- (112̄0)-oriented CaCuP surface (P6₃/mmc), 8.0 Å film: optB88-vdW electron affinity 2.71 eV
- SnS₂ (Fd3̄m): DFT-PBEsol lattice constant a 10.35 Å, ρ 4.376 g cm⁻³, mean nearest-neighbour (NN) spacing 2.572 Å, minimum atomic pair distance r_min 2.572 Å [measured: SnS2 (hexagonal, P-3m1): density 4.5 g/cm³]
- Ti₃Co (Pm3̄m): RPBE (remark: doubtful: the cell and its end members may not have kept one structure) mixing energy relative to Ti and Co in the Fm3̄m structure -50.03 meV atom⁻¹
- (110)-oriented Pb₃SeTe₂ surface (I4/mmm), 6.3 Å film: DFT-PBEsol surface energy per unit area 0.17 J/m²
- (101̄0)-oriented Al₂GaB₃N₃P₃ surface (P31m), 9.6 Å film: DFT-PBE electron affinity 3.53 eV
- W₃MoGeSi₇ (I4mm), neutral antisite germanium on the tungsten sublattice (next to 2 Ge and 8 Si), 24-atom cell: DFT-PBE mean density of states in a window of roughly ±0.4 eV centred on E_F 0.299 states/eV per atom
- Ba₂SrCaTi₄O₁₂ (I4/mmm): DFT-PBEsol (remark: doubtful: it includes the strain energy of another functional's geometry) formation energy -3.45 eV per atom
- Al₄GeO₈ (C2/m): DFT-PBEsol electron effective mass m* 0.41 m_e
- HfZrZn, (110) film, about 9 Å thick, with Ag for the outermost Zn: DFT (LDA) mean density of states in a window of roughly ±0.2 eV centred on E_F 1.081 states/eV per atom
- Ag₆In₈BiSb (Cm): PW91 calculated band-gap energy 0.00 eV
- Al₆O (R3̄m), nitrogen atom occupying an oxygen lattice site, 1 in 4: DFT (LDA) (remark: doubtful) total spin moment m_s of the cell 0.001 μB, maximum local spin moment 0.000 μB
- Gd₂O₂Se (P3̄m1): DFT (r2SCAN) magnetization M 2.80 μB/atom